* Sc3PSe2 (Immm): r2SCAN (remark: metallic, and in good metals electrons carry most of the heat) bulk-to-shear modulus ratio 1.55, longitudinal acoustic velocity 6.07 km/s, transverse acoustic velocity 3.57 km/s, average acoustic velocity 3.96 km/s, Debye temperature TD 435 K, minimum phonon thermal conductivity 1.0 W/m-K
* Ba3Ni6V2O8(AsO4)4 (P1): r2SCAN+U compression modulus 71 GPa
* Ba2Cu2USe5 (C2/m): HSE06 calculated energy gap 1.42 eV
* Sr-Cu-Au compound SrCu4Au8 (I4/mmm): r2SCAN density of states at the Fermi level with spin-orbit coupling 0.25 per eV per atom